DFT results

With HSE06, we obtain for Cr(OH)2 (space group C2/m, No. 12) a calculated band-gap energy of 3.19 eV.